Computed values

crystal  symmetry  case  expt.  method  remark  result
Sr3(AsO4)2  R-3m  -  -  r2SCAN+rVV10  -  bulk modulus B_0 97 GPa
CrVN  P4/nmm  -  -  r2SCAN meta-GGA  -  computed VBM–CBM gap 0.0 eV
NiPd5  C2/m  u: 4.5, double counting: fixed, bands: pbesol, kelvin: 600  -  PBEsol+DMFT at 600 K with U = 4.5 eV and a fixed double counting, paramagnetic  -  computed paramagnetic-phase band gap from dynamical mean-field theory 0.0 eV; mass enhancement m*/m from DFT+DMFT 1.49; linear specific-heat coefficient γ (DMFT, per f.u.) 53.7 mJ/(mol K²); largest persistent on-site moment along one axis in the paramagnetic DMFT solution 0.65 μ_B; largest unscreened (instantaneous) local moment along one axis within DMFT 1.14 μ_B
V6Mo3C8  P6_3/mcm  -  -  r2SCAN meta-GGA  -  density 6.74 g/cm^3; ΔE vs. competing phases 130 meV/atom; E_coh 6.58 eV/atom; density of states at the Fermi level 0.43 per eV per atom
Bi2Zn2Mn3In4Te8  Pmm2  -  -  r2SCAN+rVV10  -  magnetisation μ₀M with spins free to rotate 0.02 T; energy of the FM state above the lowest magnetic order (collinear or noncollinear) 74 meV per magnetic atom
SrW3  Immm  -  -  r2SCAN meta-GGA  the magnetic order is undecided  maximum local magnetic moment 0.25 μ_B; μ_0M_s 0.01 T; abs(P(E_F)) 1 %
BeAlMoO4  Pnma  double counting: following, bands: r2scan, kelvin: 600  -  r2SCAN+DMFT at 600 K  -  smaller of the magnetic-ion shares of the valence and conduction band edge states in DMFT, taken as 0 when no gap exists or a wide band sets it 85 %
Eu3Cu2Se4  P3  -  -  r2SCAN meta-GGA  -  E_form -1.5 eV/atom
In2RuO6  P2_12_12_1  -  -  HSE06 hybrid DFT  -  E_form -1.1 eV/atom
zirconium(IV) nitride (Zr3N4)  Cmcm  -  Zr3N4 (cubic (c-Zr3N4), I-43d): density = 7.15 g/cm³  r2SCAN meta-GGA  -  density 6.38 g/cm^3; ΔE vs. competing phases 31 meV/atom; E_coh 6.95 eV/atom
Sr2Al2SiO7  P21  -  -  diffusion Monte Carlo on cohesion (with LDA's fixed nodes, against r2SCAN)  -  diffusion Monte Carlo correction to the cohesive energy 0.06 eV/atom
Mg2CrBi  P4/nmm  -  -  r2SCAN+rVV10  -  maximum local magnetic moment 3.08 μ_B; μ_0M_s 0.00 T; abs(P(E_F)) 0.00 %; FM stabilisation energy against the most favourable competing order -618 meV per magnetic atom
SrBiMn2ScO3  I4mm  -  -  r2SCAN meta-GGA  not an altermagnet  current spin polarization along the optimal direction 0.00 %; largest altermagnetic splitting between spin-up and spin-down bands 0.00 eV; mean altermagnetic band splitting 0.000 eV
Mo3GeSi5  P-4m2  -  -  r2SCAN meta-GGA  -  density 6.78 g/cm^3; ΔE vs. competing phases 26 meV/atom; E_coh 5.29 eV/atom; density of states at the Fermi level 0.07 per eV per atom
MgRu2Te5  Pnnm  -  -  r2SCAN+rVV10  -  E_form -0.4 eV/atom
CrOsO4  P2/c  -  -  r2SCAN+U  -  E_form -1.7 eV/atom